{"formula": "C dangling bond (backed by three C, a C on a Si site of the top layer) with added CH3 near the interface of SiO2 on the polar faces of 4H-SiC (model 4)", "case": "1.1 Å deep in 4H-SiC, interface 1, Si-face (0001) 4H-SiC/SiO2", "xc": "r²SCAN", "remark": "one site in one model; shallow levels aren't counted; a lower structure may be missing; its depth differs with its charge", "q (stable for all EF in the 4H-SiC gap) [e]": 0.00}